compound; space group; case; theory; result
Ag1 I2 Na1 O6; #14; temperature: 300; Boltzmann equation in PET-MAD, on a structure that the potential relaxed and DFT didn't; "share of the lattice thermal conductivity that is tunnelling between modes at 300 K by the Boltzmann equation in a learned potential 40 %; share of the heat-carrying phonons' scattering that is by four-phonon collisions at 300 K by the Boltzmann equation in a learned potential 20 %; free path beyond which half of the heat is carried at 300 K by the Boltzmann equation in a learned potential 2.2 nm"
As1 O5 V1; #85; temperature: 300; Boltzmann equation in PET-MAD, on a structure that the potential relaxed and DFT didn't; "share of the lattice thermal conductivity that is tunnelling between modes at 300 K by the Boltzmann equation in a learned potential 4 %; share of the heat-carrying phonons' scattering that is by four-phonon collisions at 300 K by the Boltzmann equation in a learned potential 10 %; free path beyond which half of the heat is carried at 300 K by the Boltzmann equation in a learned potential 17.6 nm"
half-Heusler TiIrAs; #216; temperature: 300; Boltzmann equation in PET-MAD, on a structure that the potential relaxed and DFT didn't; "share of the lattice thermal conductivity that is tunnelling between modes at 300 K by the Boltzmann equation in a learned potential 1 %; share of the heat-carrying phonons' scattering that is by four-phonon collisions at 300 K by the Boltzmann equation in a learned potential 3 %; free path beyond which half of the heat is carried at 300 K by the Boltzmann equation in a learned potential 82.2 nm"
Sr4Cd3Se7; R3; temperature: 300; Boltzmann equation in PET-MAD, on a structure that the potential relaxed and DFT didn't; "share of the lattice thermal conductivity that is tunnelling between modes at 300 K by the Boltzmann equation in a learned potential 52 %; share of the heat-carrying phonons' scattering that is by four-phonon collisions at 300 K by the Boltzmann equation in a learned potential 10 %; free path beyond which half of the heat is carried at 300 K by the Boltzmann equation in a learned potential 8.0 nm"
Br2 Li5 P1 S4; #31; temperature: 300; Boltzmann equation in PET-MAD, on a structure that the potential relaxed and DFT didn't; "share of the lattice thermal conductivity that is tunnelling between modes at 300 K by the Boltzmann equation in a learned potential 10 %; share of the heat-carrying phonons' scattering that is by four-phonon collisions at 300 K by the Boltzmann equation in a learned potential 15 %; free path beyond which half of the heat is carried at 300 K by the Boltzmann equation in a learned potential 37.2 nm"
Co1 O6 Pa1 Sr2; #148; temperature: 300; Boltzmann equation in PET-MAD, on a structure that the potential relaxed and DFT didn't; "share of the lattice thermal conductivity that is tunnelling between modes at 300 K by the Boltzmann equation in a learned potential 10 %; share of the heat-carrying phonons' scattering that is by four-phonon collisions at 300 K by the Boltzmann equation in a learned potential 10 %; free path beyond which half of the heat is carried at 300 K by the Boltzmann equation in a learned potential 7.1 nm"
CaCl2-type PtO2; -; temperature: 300; Boltzmann equation in PET-MAD, on a structure that the potential relaxed and DFT didn't; "share of the lattice thermal conductivity that is tunnelling between modes at 300 K by the Boltzmann equation in a learned potential 0.0 %; share of the heat-carrying phonons' scattering that is by four-phonon collisions at 300 K by the Boltzmann equation in a learned potential 4 %; free path beyond which half of the heat is carried at 300 K by the Boltzmann equation in a learned potential 73.5 nm"
Ba3Co(CN)3; P63/m; temperature: 300; Boltzmann equation in PET-MAD, on a structure that the potential relaxed and DFT didn't; "share of the lattice thermal conductivity that is tunnelling between modes at 300 K by the Boltzmann equation in a learned potential 9 %; share of the heat-carrying phonons' scattering that is by four-phonon collisions at 300 K by the Boltzmann equation in a learned potential 22 %; free path beyond which half of the heat is carried at 300 K by the Boltzmann equation in a learned potential 21.4 nm"
Bi1 Li1 O3; #161; temperature: 300; Boltzmann equation in PET-MAD, on a structure that the potential relaxed and DFT didn't; "share of the lattice thermal conductivity that is tunnelling between modes at 300 K by the Boltzmann equation in a learned potential 3 %; share of the heat-carrying phonons' scattering that is by four-phonon collisions at 300 K by the Boltzmann equation in a learned potential 8 %; free path beyond which half of the heat is carried at 300 K by the Boltzmann equation in a learned potential 36.0 nm"
Ba2 K3 Sb3; #121; temperature: 300; Boltzmann equation in PET-MAD, on a structure that the potential relaxed and DFT didn't; "share of the lattice thermal conductivity that is tunnelling between modes at 300 K by the Boltzmann equation in a learned potential 23 %; share of the heat-carrying phonons' scattering that is by four-phonon collisions at 300 K by the Boltzmann equation in a learned potential 23 %; free path beyond which half of the heat is carried at 300 K by the Boltzmann equation in a learned potential 11.0 nm"
Ba3 Pb1 S1; #62; temperature: 300; Boltzmann equation in PET-MAD, on a structure that the potential relaxed and DFT didn't; "share of the lattice thermal conductivity that is tunnelling between modes at 300 K by the Boltzmann equation in a learned potential 13 %; share of the heat-carrying phonons' scattering that is by four-phonon collisions at 300 K by the Boltzmann equation in a learned potential 17 %; free path beyond which half of the heat is carried at 300 K by the Boltzmann equation in a learned potential 13.3 nm"
I3 Pt1; #15; temperature: 300; Boltzmann equation in PET-OMAD, on a structure that the potential relaxed and DFT didn't; "share of the lattice thermal conductivity that is tunnelling between modes at 300 K by the Boltzmann equation in a learned potential 31 %; share of the heat-carrying phonons' scattering that is by four-phonon collisions at 300 K by the Boltzmann equation in a learned potential 18 %; free path beyond which half of the heat is carried at 300 K by the Boltzmann equation in a learned potential 6.7 nm"
barytocalcite BaCa(CO3)2; -; temperature: 300; Boltzmann equation in PET-MAD, on a structure that the potential relaxed and DFT didn't; "share of the lattice thermal conductivity that is tunnelling between modes at 300 K by the Boltzmann equation in a learned potential 34 %; share of the heat-carrying phonons' scattering that is by four-phonon collisions at 300 K by the Boltzmann equation in a learned potential 24 %; free path beyond which half of the heat is carried at 300 K by the Boltzmann equation in a learned potential 5.1 nm"
spinel MgSc2Se4; -; temperature: 300, grain: 50; Boltzmann equation in PET-MAD, on a structure that the potential relaxed and DFT didn't; "share of the lattice thermal conductivity that is tunnelling between modes at 300 K by the Boltzmann equation in a learned potential 3 %; share of the heat-carrying phonons' scattering that is by four-phonon collisions at 300 K by the Boltzmann equation in a learned potential 6 %; free path beyond which half of the heat is carried at 300 K by the Boltzmann equation in a learned potential 90.3 nm; mean lattice thermal conductivity in grains of 50 nm at 300 K by the Boltzmann equation in a learned potential 3.09 W/(m K)"
N2 Sr1 Zn2; #164; temperature: 300; Boltzmann equation in PET-MAD, on a structure that the potential relaxed and DFT didn't; "share of the lattice thermal conductivity that is tunnelling between modes at 300 K by the Boltzmann equation in a learned potential 2 %; share of the heat-carrying phonons' scattering that is by four-phonon collisions at 300 K by the Boltzmann equation in a learned potential 7 %; free path beyond which half of the heat is carried at 300 K by the Boltzmann equation in a learned potential 28.2 nm"